Computed values

r2SCAN+rVV10 predicts that a surface Hf atom (bonded to 6 O, and to N of the adsorbate; 1.8 Å below the adsorbate-free surface's top heavy atom) beside the adsorbed product of the step O-Sn(NMe2)3* + H2O → O-Sn(NMe2)2(OH)* + HNMe2 (earlier: Sn(NMe2)4 binds at O-H and loses NMe2 as HNMe2) on hydroxylated monoclinic HfO2(-111) surface (2.3 terminal OH/nm², 2.3 bridging OH/nm²) (surface coverage 0.76 nm⁻²) (remark: the product may have lower forms) has a distance from Hf to its nearest bonded O neighbour of 2.06 Å, a length of the longest hafnium–oxygen bond of 2.28 Å and a distance from surface Hf to the bonded N atom of the adsorbate of 2.49 Å.